DFT results

Q: What does r²SCAN+rVV10 give for rhombohedral Au1 Ba2 N1 (#166)?
A: The one-dimensional rms displacement of Ba atoms at 298 K is 0.132 Å, the one-dimensional rms displacement of Au atoms at 298 K is 0.229 Å and the one-dimensional rms displacement of N atoms at 298 K is 0.146 Å.

Q: What does r²SCAN+rVV10 give for monoclinic H1 Rb2 Sb1 Sn1 (#11)?
A: The one-dimensional rms displacement of Rb atoms at 298 K is 0.173 Å, the one-dimensional rms displacement of Sn atoms at 298 K is 0.151 Å, the one-dimensional rms displacement of Sb atoms at 298 K is 0.154 Å and the one-dimensional rms displacement of H atoms at 298 K is 0.229 Å.